a freestanding (010)-oriented antipolar Pbca ZrO2 thin film with a thickness of 6 cation layers (Miller indices referred to a 10.1 × 5.3 × 5.1 Å cell, NH substituted for O, 2 per 51 Å² surface cell on each side) was studied in r²SCAN+rVV10 (remark: not checked against measurements), where its surface stress fxx (x along the 5.08 Å cell edge, tensile > 0) equals -2.98 N/m, its surface stress component perpendicular to the 5.08 Å axis (positive in tension) equals -4.79 N/m and its magnitude of the surface shear stress along the 5.08 Å cell edge equals 0.22 N/m.